Simulation summary

| formula | symmetry | case | method | result |
|---|---|---|---|---|
| monoclinic HfO2 | P21/c | Ca on Hf's site next to interstitial Cu, charge 0, spin 1/2, about C1 symmetry, nucleus: Cu with 4 O at 1.90 to 1.94 Å, 1 Ca at 2.52 Å and 1 Hf at 2.58 Å, part of the defect and with the most spin | DD-PBE0 on HSE06 geometries | local spin population from Voronoi analysis 0.638 electrons |
| α-cristobalite SiO2(101) at a hydroxyl coverage of 4.9 nm⁻² (one OH per silanol Si) | - | reaction O-H* + B(OMe)3 → O-B(OMe)2* + MeOH (first ligand exchange), calculated in a cell of 1.63 square nanometers | r2SCAN+rVV10 | ZPE contribution to Ea (from the adsorbed state) -0.13 eV; ZPE correction to the TS energy (relative to separated reactants) -0.14 eV; zero-point correction to the adsorption energy of the unreacted molecule -0.01 eV; zero-point energy correction to the reaction energy (separated reactants to separated products) -0.05 eV |